First-principles data

rMS-RPBEl gives Y2As (yttrium arsenide) [#129] a formation enthalpy of -0.97 eV atom⁻¹.
DFT-PBEsol gives intermetallic MnCuZn6 [#123] an atomic volume of 13.2 A^3/atom.